Computed values

SiH4* dissociation to SiH3* + H* on N(CH3)2/Mo(110) with 2.7 N(CH3)2 species/nm², lateral cell area: 1.12 nm² by harmonic transition-state theory on rev-vdW-DF2 (remark: this method missed its lab check on clean surfaces' barriers; an adsorbed state may be short-lived; it may split as it lands) -> lg(k_fwd/s⁻¹) at 200 °C 12.8, lg(k_fwd/s⁻¹) at 300 °C 12.8, lg(k_fwd/s⁻¹) at 400 °C 12.8
the reaction CH3OH* → CH3* + OH* on Ru(10-15) precovered with 0.6 cymene per nm², 1.69 nm² cell, cymene: p-cymene by harmonic transition-state theory on rev-vdW-DF2 (remark: this method missed its lab check on clean surfaces' barriers; the search may have missed a lower arrangement of the layer) -> lg(k_fwd/s⁻¹) at 200 °C -1.3, lg(k_fwd/s⁻¹) at 300 °C 1.3, lg(k_fwd/s⁻¹) at 400 °C 3.2, log10 of the reverse rate constant in s⁻¹ at 300 °C, per site at unit coverages -11.7, log10(reaction probability per collision from the gas) at 300 °C, site blocking by the layer ignored -7.3
the reaction AlH(CH3)2* → AlH(CH3)* + CH3* on Al-terminated Al3Ta(110) precovered with 8.6 CH3O per nm², 1.4 nm² cell by harmonic transition-state theory on RPBE//rev-vdW-DF2 (remark: the surface itself rearranges; the layer rearranges into a higher form than its reference, and a lower one may exist; an adsorbed state may be short-lived; the layer has a lower arrangement that the search missed; only an estimate, as no saddle converged; the reactant is unbound in this method, so this means little) -> lg(k_fwd/s⁻¹) at 200 °C -7.6, lg(k_fwd/s⁻¹) at 300 °C -4.3, lg(k_fwd/s⁻¹) at 400 °C -1.9
dissociation of adsorbed AlCl3 into AlCl2* and Cl* on Al-terminated Ni2Al3(10-11) by harmonic transition-state theory on RPBE//rev-vdW-DF2 -> lg(k_fwd/s⁻¹) at 200 °C 8.2, lg(k_fwd/s⁻¹) at 300 °C 9.1, lg(k_fwd/s⁻¹) at 400 °C 9.7, log10 of the reverse rate constant in s⁻¹ at 300 °C, per site at unit coverages 8.5, log10 of the reactive sticking coefficient at 300 °C 0.0
NH3* dissociation to NH2* + H* on CO/Rh(111) with 9.9 CO species/nm², lateral cell area: 1.01 nm² by harmonic transition-state theory on rev-vdW-DF2 (remark: this method missed its lab check on clean surfaces' barriers) -> lg(k_fwd/s⁻¹) at 200 °C -5.0, lg(k_fwd/s⁻¹) at 300 °C -1.8, lg(k_fwd/s⁻¹) at 400 °C 0.5, log10 of the reverse rate constant in s⁻¹ at 300 °C, per site at unit coverages 6.8, log10(reaction probability per collision from the gas) at 300 °C, site blocking by the layer ignored -5.8
the reaction (CH3)2NNH2* → N(CH3)2* + NH2* on Ir(111) precovered with 3.1 acac per nm², 1.61 nm² cell, acac: acetylacetonate by harmonic transition-state theory on r2SCAN+rVV10//rev-vdW-DF2 (remark: the same calculation in rev-vdW-DF2 missed its lab check on clean surfaces' barriers; the layer has a lower arrangement that the search missed; the layer rearranges into a higher form than its reference, and a lower one may exist; the search may have missed a lower arrangement of the layer; may be too fast, as any rise to the separated fragments isn't counted) -> lg(k_fwd/s⁻¹) at 200 °C 10.6, lg(k_fwd/s⁻¹) at 300 °C 10.6, lg(k_fwd/s⁻¹) at 400 °C 10.5
AlClF* dissociation to AlF* + Cl* on the RuAl(110) surface exposing both Al and Ru by harmonic transition-state theory on rev-vdW-DF2 (remark: this method missed its lab check on barriers) -> lg(k_fwd/s⁻¹) at 200 °C 10.9, lg(k_fwd/s⁻¹) at 300 °C 11.2, lg(k_fwd/s⁻¹) at 400 °C 11.3, log10 of the reverse rate constant in s⁻¹ at 300 °C, per site at unit coverages 10.2
reaction Hf(NH2)CpCl* + H* → Hf(NH2)(Cp)* + HCl* on Hf/N-terminated HfN(100) by harmonic transition-state theory on r2SCAN+rVV10//rev-vdW-DF2 (remark: the same calculation in rev-vdW-DF2 missed its lab check on barriers; freeing the products takes more than this barrier; probably too high; only an estimate, as no saddle converged; a reactant or product has no intact minimum) -> log10 k_fwd (s⁻¹ per site, unit coverages) at 200 °C -19.1, log10 k_fwd (s⁻¹ per site, unit coverages) at 300 °C -13.3, log10 k_fwd (s⁻¹ per site, unit coverages) at 400 °C -9.1
reaction Al(N(CH3)2)2(MeCp)* → Al(N(CH3)2)(MeCp)* + N(CH3)2* on Al-terminated D023-ZrAl3(110) by harmonic transition-state theory on optB88-vdW//rev-vdW-DF2 (remark: the same calculation in rev-vdW-DF2 missed its lab check on barriers) -> lg(k_fwd/s⁻¹) at 200 °C 7.9, lg(k_fwd/s⁻¹) at 300 °C 8.9, lg(k_fwd/s⁻¹) at 400 °C 9.5, log10 of the reverse rate constant in s⁻¹ at 300 °C, per site at unit coverages 2.7, log10 of the reactive sticking coefficient at 300 °C 0.0
reaction Cu(P(CH3)3)(Cp)* → Cu(cyclo[CCHCHCHCH])(P(CH3)3)* + H* on Al/Cu-terminated η2-CuAl(001) (axes b < c < a) by harmonic transition-state theory on r2SCAN+rVV10//rev-vdW-DF2 (remark: the same calculation in rev-vdW-DF2 missed its lab check on barriers) -> lg(k_fwd/s⁻¹) at 200 °C 2.7, lg(k_fwd/s⁻¹) at 300 °C 4.5, lg(k_fwd/s⁻¹) at 400 °C 5.9, log10 of the reverse rate constant in s⁻¹ at 300 °C, per site at unit coverages 0.0, log10 of the reactive sticking coefficient at 300 °C 0.0
reaction SiH4* → SiH3* + H* on Si-terminated tetragonal MoSi2(112) precovered with 3.6 (Cp) per nm², lateral cell area: 1.65 nm² by harmonic transition-state theory on RPBE//rev-vdW-DF2 (remark: the barrier may be too high, as the path starts above the reactants' lowest state; the layer rearranges into a higher form than its reference, and a lower one may exist; the search may have missed a lower arrangement of the layer; the reactant is unbound in this method, so this means little) -> lg(k_fwd/s⁻¹) at 200 °C -3.6, lg(k_fwd/s⁻¹) at 300 °C -1.0, lg(k_fwd/s⁻¹) at 400 °C 0.8
dissociation of adsorbed SiCH3 into adsorbed CH3 and adsorbed Si on Ni-terminated δ-Ni2Si(100), axes ordered b < a < c, at a PF3 precoverage of 2.9 nm⁻², lateral cell area: 1.05 nm² by harmonic transition-state theory on rev-vdW-DF2 (remark: this method missed its lab check on clean surfaces' barriers) -> lg(k_fwd/s⁻¹) at 200 °C 0.8, lg(k_fwd/s⁻¹) at 300 °C 3.0, lg(k_fwd/s⁻¹) at 400 °C 4.5, log10 of the reverse rate constant in s⁻¹ at 300 °C, per site at unit coverages 6.3
reaction TiCl4* → TiCl3* + Cl* on Al-terminated γ-TiAl(110) precovered with 8.8 H per nm², lateral cell area: 1.37 nm² by harmonic transition-state theory on RPBE//rev-vdW-DF2 (remark: may be too fast, as any rise to the separated fragments isn't counted) -> lg(k_fwd/s⁻¹) at 200 °C 8.9, lg(k_fwd/s⁻¹) at 300 °C 9.7, lg(k_fwd/s⁻¹) at 400 °C 10.2, log10(reaction probability per collision from the gas) at 300 °C, site blocking by the layer ignored 0.0
the reaction PtO(CH2CHCH2)* → Pt(CH2CHCH2)* + O* on Pt(111) by harmonic transition-state theory on optB88-vdW//rev-vdW-DF2 (remark: the same calculation in rev-vdW-DF2 missed its lab check on barriers) -> lg(k_fwd/s⁻¹) at 200 °C 12.4, lg(k_fwd/s⁻¹) at 300 °C 12.5, lg(k_fwd/s⁻¹) at 400 °C 12.5, log10 of the reverse rate constant in s⁻¹ at 300 °C, per site at unit coverages 8.3
bond scission of adsorbed CH3NC(CH2)N that gives CH2CN* and CH3N* on the Al-terminated (100) surface of NiAl by harmonic transition-state theory on RPBE//rev-vdW-DF2 -> lg(k_fwd/s⁻¹) at 200 °C 2.0, lg(k_fwd/s⁻¹) at 300 °C 4.1, lg(k_fwd/s⁻¹) at 400 °C 5.5, log10 of the reverse rate constant in s⁻¹ at 300 °C, per site at unit coverages 5.0
the reaction SiCl2SiCl3* → SiCl3* + SiCl2* on Si/Ti-terminated Ti5Si3(0001) by harmonic transition-state theory on r2SCAN+rVV10//rev-vdW-DF2 (remark: the same calculation in rev-vdW-DF2 missed its lab check on barriers; run without spin, with rev-vdW-DF2's change with spin added; the program warned about an electronic state) -> lg(k_fwd/s⁻¹) at 200 °C 8.1, lg(k_fwd/s⁻¹) at 300 °C 8.8, lg(k_fwd/s⁻¹) at 400 °C 9.3, log10 of the reverse rate constant in s⁻¹ at 300 °C, per site at unit coverages -9.6
reaction Ti(N(CH3)2)2Cl2* → Ti(CH3NCH2)(N(CH3)2)Cl2* + H* on Si-terminated C54-TiSi2(111) precovered with 13.9 H per nm², lateral cell area: 1.36 nm² by harmonic transition-state theory on optB88-vdW//rev-vdW-DF2 (remark: the same calculation in rev-vdW-DF2 missed its lab check on clean surfaces' barriers; the surface itself rearranges; may include a further rebuilding of the surface; may be too fast, as any rise to the separated fragments isn't counted) -> lg(k_fwd/s⁻¹) at 200 °C -1.2, lg(k_fwd/s⁻¹) at 300 °C 1.2, lg(k_fwd/s⁻¹) at 400 °C 3.0, log10(reaction probability per collision from the gas) at 300 °C, site blocking by the layer ignored -9.5
the reaction Ni(dmap)2* + H* → Ni(dmap)* + Hdmap* on Ni/Si-terminated NiSi(111), Hdmap: 1-dimethylamino-2-propanol, dmap: 1-dimethylamino-2-propoxide by harmonic transition-state theory on optB88-vdW//rev-vdW-DF2 (remark: the same calculation in rev-vdW-DF2 missed its lab check on barriers; the saddle is only one stage's, and another may be higher; the barrier may be far too high, as the path may not begin at the reactant's lowest pose; DFT didn't follow the whole path) -> log10 k_fwd (s⁻¹ per site, unit coverages) at 200 °C -21.2, log10 k_fwd (s⁻¹ per site, unit coverages) at 300 °C -15.4, log10 k_fwd (s⁻¹ per site, unit coverages) at 400 °C -11.2
reaction Mo(cyclo[CCHCHCHCH])(Cp)* → Mo(Cp)* + cyclo[CCHCHCHCH]* on Si-terminated Mo5Si3(110) by harmonic transition-state theory on r2SCAN+rVV10//rev-vdW-DF2 (remark: the same calculation in rev-vdW-DF2 missed its lab check on barriers) -> lg(k_fwd/s⁻¹) at 200 °C 2.9, lg(k_fwd/s⁻¹) at 300 °C 4.7, lg(k_fwd/s⁻¹) at 400 °C 5.9, log10 of the reverse rate constant in s⁻¹ at 300 °C, per site at unit coverages 3.0
the reaction Al(CH3)3F* + WF5* → Al(CH3)2F* + W(CH3)F5* on W(110) by harmonic transition-state theory on rev-vdW-DF2 (remark: this method missed its lab check on barriers; a pose with a barely broken bond is lower; a lower path, on which other bonds change too, may exist; the path's real top is probably higher; a lower minimum lies just before the saddle; only an estimate, as no saddle converged; further bonds break past the saddle) -> log10 k_fwd (s⁻¹ per site, unit coverages) at 200 °C 5.4, log10 k_fwd (s⁻¹ per site, unit coverages) at 300 °C 6.7, log10 k_fwd (s⁻¹ per site, unit coverages) at 400 °C 7.7
surface reaction CF3C(O)CC(CF)O* → CC(O)CC(CF3)O* + F* over θ-CuAl2(101) (Al/Cu termination) by harmonic transition-state theory on r2SCAN+rVV10//rev-vdW-DF2 (remark: the same calculation in rev-vdW-DF2 missed its lab check on barriers) -> lg(k_fwd/s⁻¹) at 200 °C 11.1, lg(k_fwd/s⁻¹) at 300 °C 11.5, lg(k_fwd/s⁻¹) at 400 °C 11.8, log10 of the reverse rate constant in s⁻¹ at 300 °C, per site at unit coverages -10.3